Simulation summary

| Compound | Space group | Case | Theory | Remark | Result | expt. |
|---|---|---|---|---|---|---|
| trigonal NiIr2Si2 | P-3m1 | - | GGA-PBEsol | - | average DOS within approximately ±0.2 eV of the Fermi level 0.548 states/eV per atom | - |
| rhombohedral La2PbI2 | R-3m | - | evGW0@r²SCAN | - | calculated bandgap energy 0.7 eV | - |
| rhombohedral CdCr2VO6 | R3 | 12% unlike-species pairs, R3 ordering | r²SCAN | - | cell volume per atom 10 Å3/atom | - |
| tetragonal Ca2MgAg4In3 | P-4m2 | - | GGA-PBEsol | - | enthalpy of formation -0.3 eV per atom | - |
| orthorhombic Hf3GaN2 | Immm | - | SOGGA | - | enthalpy of formation -1.2 eV per atom | - |
| tetragonal BeCu2F4 | I-42m | - | SCAN | doubtful | hole effective mass (harmonic mean over directions) 4.399 m₀ | - |
| monoclinic HgInAs | C2/m | - | GGA-PBEsol | - | average DOS within approximately ±0.2 eV of the Fermi level 0.335 states/eV per atom | - |
| monoclinic Nb2MoO8 | C2/m | in the unit cell of V2MoO8 | GGA-PBEsol | - | average DOS within approximately ±0.4 eV of the Fermi level 0.119 states/eV per atom | - |
| tetragonal Mn2Ni3 | I4/mmm | - | r²SCAN | not the ground state | enthalpy of formation -0.2 eV per atom | - |
| hexagonal NbS2 | P6_3/mmc | - | optB88-vdW | doubtful: it includes the strain energy of another functional's geometry | enthalpy of formation -1.3 eV per atom | NbS2 (phase not stated): formation enthalpy = -356 kJ/mol (298.15 K) |
| tetragonal In3GaAs3P | P4/mmm | - | PET-OMAD-S (machine-learned potential) | - | cell volume per atom 21 Å3/atom | - |
| TcPdO4 | P21/c | - | LDA | - | average DOS within approximately ±0.4 eV of the Fermi level 0.539 states/eV per atom | - |
| WNi5Al4 | P4/mmm | - | HSEsol | - | calculated bandgap energy 0.0 eV | - |
| trigonal Ni2AuCuSn4 | P-3m1 | - | GGA-PBEsol | - | cell volume per atom 18 Å3/atom | - |
| monoclinic CuOF | C2/m | - | HISS | - | calculated bandgap energy 0.0 eV | - |
| monoclinic C7H8N4Te | P2_1 | - | rVV10 | doubtful | hole effective mass (harmonic mean over directions) 4.398 m₀ | - |